Simulation summary

Crystal	Symmetry	Case	Theory	Remark	Result
single Rh atom adsorbed on the bare (1̄11) surface of monoclinic HfO₂	-	-	r2SCAN+rVV10	the adatom is metastable, as it's lower once it enters or rearranges the surface	nearest-neighbor O distance at the lowest-energy site 2.03 Å; height above the topmost atom of the clean surface at the most stable adsorption site 0.57 Å; Bader charge at the most stable site 0.10 e; absolute Hirshfeld spin moment of the adatom at its most stable site 0.87 μ_B
aqueous oxidation of the Si-Si bond of SiH2-SiH2 in the ring SiH2(SiH2)4 (a cluster model of amorphous silicon) by peracetic acid	-	3 more waters included explicitly, 1 mol dm⁻³ etchant, oxidation proceeds stepwise	ωB97M-V/SMD//B3LYP-D4	this method missed its lab check; the change with temperature is unreliable	activation free energy at 80 °C (largest rise from the reactants or any earlier minimum) 115.3 kJ/mol; decadic logarithm of the Eyring–Polanyi rate per bond in s⁻¹ at 80 °C with etchant at 1 mol dm⁻³ -4.2
near-interface O vacancy complexed with 2 H atoms at o-Hf₀.₅Zr₀.₅O₂(100)/a-SiO₂	-	within orthorhombic-phase Hf₀.₅Zr₀.₅O₂ at a distance of 5.9 Å from interface 1	DFT-HSE06	one site in one model; not checked against measurements	binding energy (positive if bound) relative to 2 separate atoms of interstitial H 6.2 Å into the orthorhombic Hf0.5Zr0.5O2 (Fermi level at mid-gap of orthorhombic Hf0.5Zr0.5O2) 0.35 eV; binding energy (positive if bound) relative to 2 separate atoms of interstitial H 6.2 Å into the orthorhombic Hf0.5Zr0.5O2 (Fermi level at the CBM of orthorhombic Hf0.5Zr0.5O2) 0.31 eV
the aqueous cleavage of the Si-O bond of SiF-O at a corner of the prism Si6O9, on the edge between its two triangles, whose other corners bear H (a cluster model of SiO2) by HF2⁻	-	3 further explicit waters, etchant at 1 mol/L, associative path	PBE0-D3(BJ)/SMD//B3LYP-D4	this method missed its lab check	activation free energy at 25 °C (largest rise from the reactants or any earlier minimum) 45.6 kJ/mol; decadic logarithm of the Eyring–Polanyi rate per bond in s⁻¹ at 25 °C with etchant at 1 mol dm⁻³ 4.8
Ti-doped monoclinic Hf₀.₅Zr₀.₅O₂ (P21/c) with 12.5% of cation sites substituted	-	0% biaxial strain relative to the polar phase's (111) plane, lowest-energy orientation for this phase, one Hf₁₄Zr₁₄Ti₄O₆₄ SQS cell	DFT-PBEsol	not checked against measurements; the monoclinic phase is strongly distorted	relative energy with respect to the ferroelectric Pca2_1 film 15.4 meV per formula unit
β-Si3N4(0001) with 6.0 NH2 and 6.0 NH per nm²	-	reaction N-H* + Sb(OEt)3 → N-Sb(OEt)2* + EtOH (first ligand exchange), 1.50 nm² cell	RPBE//r2SCAN+rVV10	not checked against measurements	adsorption energy prior to reaction, negative for binding 0.44 eV; energy of reaction between isolated reactants and isolated products 0.35 eV; reaction energy excluding product desorption (separated reactants to adsorbed products) 0.57 eV; product desorption energy -0.21 eV
WO₂Cl–Cl bond-breaking step WO₂Cl₂* → WO₂Cl* + Cl* on Si-terminated t-WSi₂(112) with 4.0 N(CH₃)₂ nm⁻² preadsorbed	-	supercell area of 1.24 nm²	RPBE//rev-vdW-DF2	the saddle has no imaginary mode on a rigid slab; the surface itself rearranges; the layer rearranges into a higher form than its reference, and a lower one may exist; any barrier to entering the layer is left out	transition-state energy referenced to the vapour-phase reactant 2.01 eV
gaseous Sn(vinyl)3	-	name: trivinyltin	binary-encounter-Bethe (BEB) theory on G0W0 levels//ωB97X-D3(BJ)	not checked against measurements	electron-impact ionisation rate coefficient for Maxwellian electrons at kT = 2 eV 1e-15 m³/s; electron-impact ionisation rate coefficient for Maxwellian electrons at kT = 3 eV 6.5e-15 m³/s; electron-impact ionisation rate coefficient for Maxwellian electrons at kT = 5 eV 3.6e-14 m³/s; electron-impact ionisation rate coefficient for Maxwellian electrons at kT = 10 eV 1.6e-13 m³/s
zinc-blende GaAs	F-43m	O on As's site next to O on As's site, charge +2, C2v symmetry	PBEsol at r2SCAN's lattice	-	O–Ga separation averaged over 3 neighbours of the defect's other oxygen atom (64-site supercell, single-k-point sampling) 2.005 Å; average distance between one of the two defect O atoms and 3 neighboring Ga atoms (64-site supercell, single k-point) 2.005 Å
germanium interstitial (Ge_i) in the vicinity of the interface between HfO₂/SiO₂ and Si₀.₇₅Ge₀.₂₅(001) coherently strained to silicon	-	7.0 Å into the Si0.75Ge0.25 from interface 4, the lower (001) face of Si0.75Ge0.25 against SiO2, bonded to 2 Ge + 4 Si at charge +2, bonded to 3 Si at charge -2, Fermi level at the VBM of Si0.75Ge0.25, against Ge	DFT-HSE06	one site in one model; not converged with the cell's size; not checked against measurements	defect formation energy in charge state -2 5.93 eV
polar orthorhombic (Pca21) ZrO₂ with Ho on 12.5% of the cation sites and compensating vacancies on 3.12% of the O sites	-	fully relaxed, single Zr₂₈Ho₄O₆₂ SQS	r2SCAN+rVV10	a more distorted form of the stress-free polar phase is lower	unit-cell volume per cation site 34.71 Å³; mean polar shift of the anions from ideal fluorite positions 0.245 Å
hydroxylated rutile SnO₂(110) with 4.7 terminal OH and 4.7 bridging OH per nm²	-	reaction O-SnBr3* + H2O → O-SnBr2(OH)* + HBr (co-reactant's ligand exchange; following O-H* + SnBr4 → O-SnBr3* + HBr; the grafted Sn is bonded to one O and one OH of the surface), 1.29 nm² supercell	r2SCAN+rVV10	sensitive to the slab's thickness	Sn-O bond length of the newly formed bond in the product 2.02 Å
O loss from adsorbed HCHO to give CH₂* and O* on Mo(110) after preadsorption of 2.3 C5H5 per nm²	-	supercell area of 1.75 nm²	rev-vdW-DF2	-	C-O separation at the saddle point for the dissociating bond 1.89 Å; imaginary frequency of the transition state (magnitude, rigid slab) 509 cm⁻¹; Bader charge on the adsorbate in the transition state (net) -1.31 e; ZPE correction to the forward barrier -0.06 eV
elementary step CH₂NC* → CHNC* + H* at the Al/Ru-terminated (110) surface of RuAl	-	-	RPBE//rev-vdW-DF2	not checked against measurements	energy of reaction with all species adsorbed separately 0.07 eV
gas-phase dissociative ionization e⁻ + NbF5(NCMe) → NbF4(NCMe)⁺ + F + 2 e⁻	-	NCMe: acetonitrile	PBE0-D3(BJ)//ωB97X-D3(BJ)	not checked against measurements	thermochemical threshold at 0 K 11.96 eV
5-layer stack of H-MoTe2 in AbA CaC BcB CaC AbA stacking	-	stacking order: bottom → top, anions: uppercase	rev-vdW-DF2	not checked against measurements	lattice const. (fixed to the 1L value) 3.523 Å; potential step (top vacuum minus bottom vacuum) 0.0 mV; 2D sheet polarization normal to the plane (positive toward the top) 0.000 pC/m